DFT results

Compound & System & Theory & Remark & Ga 1s binding energy shift without final-state effects, relative to the Ga average in the defect-free film [eV] & Initial-state contribution to the Ga 1s binding energy shift, referenced to the same atom with no defect present [eV] \\
\hline
amorphous InGaZnO$_{4}$ & Ga atom (bonded to 4 O; 2.88 Å from the defect) at interstitial H (charge -1; as H on metal; nearest metals In at 1.8 Å, Zn at 2.0 Å, Ga at 2.9 Å, Ga at 3.0 Å and Ga at 3.2 Å) & r2SCAN & not checked against measurements; a learned potential made the glass; usually not the lowest form at this charge; includes a lasting rearrangement of the glass; without the cell's charged background, about 0.2 eV higher per unit of positive charge; with the core hole its sign may differ & -0.24 & 0.04 \\